Fe5Ni (P4/mmm, No. 123), [001] axis strained uniaxially by -3%; LDA+SOC (remark: not the ground state); density of states within about 0.2 eV of the Fermi level 1.200 states/eV per atom; largest spin moment on one atom 2.373 μB; largest orbital moment on one atom, in size 0.070 μB
SrPdTe (F-43m), on the lattice of CaPdTe; DFT-r2SCAN (remark: without LO-TO splitting); highest zone-center phonon 173 cm-1
Hg4SSe2Te (P2/m, No. 10); DFT-r2SCAN (remark: doubtful); density of states within about 0.2 eV of the Fermi level 0.473 states/eV per atom
B5N2P2As (I-4m2); GFN1-xTB (tight binding); volume 9.7 Å³/atom